Calculated properties

NiTcO3 (R3c) | HSE06 | ΔH$_f$: -1.5 eV atom⁻¹
tetragonal Be1 Sc1 Si1 (#109) | r2SCAN | ΔH$_f$: -0.6 eV atom⁻¹
cubic Rb3 Ta1 Te4 (#217), spin-unpolarized | PBE | ΔH$_f$: -0.8 eV atom⁻¹
monoclinic Br4 Sn1 (#14) | r2SCAN+rVV10 | ΔH$_f$: -0.7 eV atom⁻¹; vs experiment: formation enthalpy -94.8 kcal/mol, or -0.822 eV/atom (298 K)